Calculated properties

PET-OMat-S (machine-learned potential) predicts that Ga₅InAu₂Sr₂ (space group C2) has a Hill shear modulus of 21.41 GPa, a polycrystalline Young's modulus (Hill) of 56.58 GPa, a ν_VRH of 0.322, a speed of sound (longitudinal, polycrystalline) of 3.296 km s⁻¹, a speed of sound (shear waves, polycrystal) of 1.690 km s⁻¹ and a θD from elastic constants of 198.5 K.
GGA-PBEsol gives FeHfScGe₂ (space group C2/m) a theoretical VBM–CBM gap of 0.00 eV.
GGA-PBEsol predicts that Ni₅PtCoMn₃ (space group Pm) has a mean bond length between the Mn site and its 12 nearest neighbours of 2.533 Å.
r²SCAN gives CdHgS₂ (space group R3m) a formation energy of -0.49 eV atom⁻¹.
r²SCAN predicts that Zr₃CN₂ (space group P-6m2) has a density of states N(E) averaged over approximately EF ± 0.4 eV of 0.251 states/eV per atom.
PBEsol+DMFT gives L12 Ni₃Ge (space group Pm-3m) a largest persistent d-electron local moment in the paramagnet of 0.080 Bohr magnetons, a largest instantaneous d-shell magnetic moment of 1.004 Bohr magnetons and a quasiparticle mass enhancement of 1.551.
HSE predicts that Al₃GaN₃Sb (space group P3m1) has a density of states N(E) averaged over approximately EF ± 0.2 eV of 0.121 states/eV per atom.
PET-OMAD-S (machine-learned potential) gives Sb₅Se₄ (space group I4/m) (remark: without LO-TO splitting) a highest Γ-point phonon frequency of 215 cm⁻¹.
MACE-MPA-0 (machine-learned potential) predicts that CdLa2MnO6 (space group R3) (R3 order with 43% unlike pairs) has an average volume per atom of 13.6 Å3/atom.
rev-vdW-DF2 predicts that Al₄InN₂P₃ (space group I-4m2) (in the GaAl₄N₂P₃ lattice) has a density of states N(E) averaged over approximately EF ± 0.2 eV of 0.093 states/eV per atom.
r²SCAN gives orthoenstatite-type MgGeO₃ (-0.75% (001) biaxial strain) an electron band mass of 0.39 m₀.
PET-MAD-S 1.6 (machine-learned potential) gives LaBaNaBr₆ (space group P3) (remark: without LO-TO splitting) a highest Γ-point phonon frequency of 150 cm⁻¹.
DFT-LDA gives RuCo5Cu2 (space group P-6m2) a net magnetic moment μ of 0.94 Bohr magnetons per atom.
DFT-LDA predicts that Ru₄Ti₃Mg (space group R-3m) (-1% (0001) biaxial strain) has a density of states N(E) averaged over approximately EF ± 0.2 eV of 0.690 states/eV per atom.
r²SCAN predicts that ZrPt2In (space group P42/mmc) has a density of states N(E) averaged over approximately EF ± 0.4 eV of 0.579 states/eV per atom and a total energy with respect to the Fm-3m-ordered phase of 115.0 meV per atom.
MACE-MPA-0 (machine-learned potential) gives BiCa₂CsO₅ (space group Immm) (remark: without LO-TO splitting) a highest Γ-point phonon frequency of 604 cm⁻¹.
GGA-PBEsol predicts that IrFe₄ (space group I4/m) (+1.2% (100) biaxial strain) has a net magnetic moment μ of 2.08 Bohr magnetons per atom.
vdW-DF-C09 gives SbInPAs (space group R3m) (remark: doubtful: the cells may differ in a second way, such as a distortion that only some of them made, so their differences needn't come from the stated change) an average volume per atom of 29.8 Å3/atom.
vdW-DF2 gives AuLaZn₂Te₄ (space group P2/m) (at p = 1 GPa) a theoretical VBM–CBM gap of 0.00 eV.
GGA-PBEsol predicts that Al₅Ni₂Hf (space group I4/mmm) has a density of states N(E) averaged over approximately EF ± 0.2 eV of 0.303 states/eV per atom.
MACE-MPA-0 (machine-learned potential) gives Sn₂MgPbSe₄ (space group Cmmm) a Hill shear modulus of 19.65 GPa, a polycrystalline Young's modulus (Hill) of 52.05 GPa, a ν_VRH of 0.324, a speed of sound (longitudinal, polycrystalline) of 3.515 km s⁻¹, a speed of sound (shear waves, polycrystal) of 1.792 km s⁻¹ and a θD from elastic constants of 200.2 K.
vdW-DF-cx gives KTlI2 (space group R-3m) (at 8 GPa) an electron band mass of 0.87 m₀.
DFT-LDA predicts that PdMo₅ (space group P4/mmm) has a density of states N(E) averaged over approximately EF ± 0.2 eV of 1.075 states/eV per atom.
vdW-DF-cx predicts that InSnSb (space group F-43m) has a density of states N(E) averaged over approximately EF ± 0.2 eV of 0.693 states/eV per atom and an average vF of 8.627 10⁵ m/s.